At the r2SCAN level, LaAu2Si2 [I4/mmm, no. 139] shows a DOS near E_F (about ±0.2 eV) of 0.263 states/eV per atom.